CdZn₄Se₄Te [R3m] was studied in r²SCAN, where its cell length a equals 4.113 Å, its c-axis lattice parameter equals 51.13 Å, its calculated density equals 5.435 g cm⁻³ and its mean nearest-neighbor separation equals 2.496 Å.
Na5CuO2Te [P4/mmm] was studied in PBEsol, where its cell length a equals 4.699 Å, its c-axis lattice parameter equals 8.336 Å, its calculated density equals 3.050 g cm⁻³ and its mean nearest-neighbor separation equals 2.264 Å.
Within PBEsol, Hf₅Os₄Co [P4/mmm] ((001)-plane biaxial strain: -1.5%) is found to have a cell length a of 3.169 Å, a c-axis lattice parameter of 16.08 Å, a calculated density of 17.61 g cm⁻³, a mean nearest-neighbor separation of 2.750 Å, a shortest Co nearest-neighbour distance of 2.709 Å and a longest Co bond length in the first coordination shell of 2.709 Å.
CaMnAsH [P4/nmm] (P = 10 GPa) was studied in PBEsol, where its cell length a equals 3.711 Å, its c-axis lattice parameter equals 7.559 Å, its calculated density equals 5.453 g cm⁻³, its mean nearest-neighbor separation equals 2.251 Å, its shortest As nearest-neighbour distance equals 2.351 Å and its longest As bond length in the first coordination shell equals 2.351 Å.